DFT results

DFT (r2SCAN) predicts that Sr3MgSiN4 in Pnna has a m_h* (∥ c) of 1.7 m0, a hole effective mass along a of 2.6 m0 and a hole effective mass along the b axis of 4.3 m0.
DFT (r2SCAN) gives MgAgSb in I-4c2 a hole eff. mass (ab plane) of 0.28 m0 and a m_h* (∥ c) of 0.24 m0.
DFT (r2SCAN) predicts that Y4Ge3S12 in R3c has a hole eff. mass (ab plane) of 1.6 m0 and a m_h* (∥ c) of 2.4 m0.
r2SCAN+rVV10 predicts that C7H15NaO7Te in P2_1, no. 4 has a hole effective mass along the b axis of 1.8 m0 and a hole effective mass along a of 9.0 m0.
DFT (r2SCAN) gives Ta(PO4)2 in Pnma, no. 62 a hole effective mass along the b axis of 3.7 m0, a m_h* (∥ c) of 8.1 m0 and a hole effective mass along a of 29 m0.
r2SCAN+rVV10 gives C12H24N2O2 in P21/c a valence-band hole effective mass at an angle of 4° to c of 7.9 m0, a hole effective mass along the b axis of 14 m0 and a m* of holes at 4° from the normal to (100) of 42 m0.
r2SCAN+rVV10 gives C20H12F6O4 in P-1, no. 2 a m_h at 2° to [100] of 5.6 m0 and a hole effective mass at 14° from the normal to the ac plane of 26 m0.
r2SCAN+U predicts that Cu2Mn3V(PO4)6 in P1, no. 1 has a hole effective mass m_h* at 3° from [010] of 30 m0.
r2SCAN+rVV10 predicts that Ba3DyInS6 in R-3c has a hole eff. mass (ab plane) of 1.8 m0 and a m_h* (∥ c) of 1.6 m0.
r2SCAN+rVV10 gives Rb2Li2ThSe4 in C2/m, no. 12 a hole effective mass along a of 1.4 m0, a hole effective mass along the b axis of 2.5 m0 and a hole effective mass perpendicular to the ab plane of 29 m0.
r2SCAN+rVV10 gives C9H9BrO in P2_1/c, no. 14 a hole effective mass along the b axis of 1.3 m0 and a valence-band hole effective mass at an angle of 3° to c of 14 m0.
DFT (r2SCAN) gives Sr2BiPuO6 in C2/m, no. 12 a valence-band hole effective mass at an angle of 8° to c of 4.6 m0, a hole effective mass along the b axis of 8.7 m0 and a m* of holes at 8° from the normal to (100) of 10 m0.